DFT results

WF2(OH)3(H2O)⁻ (aq), octahedral, S = 1 by ωB97M-V/SMD//B3LYP-D4 with no outer waters → intrinsic atomic orbital charge on W 1.78 e, mean intrinsic atomic orbital charge per F ligand -0.70 e, mean intrinsic atomic orbital charge per hydroxide ligand -0.51 e, intrinsic atomic orbital charge on the water ligand 0.15 e, intrinsic atomic orbital charge on the most positive H 0.432 e, spin population on W 1.83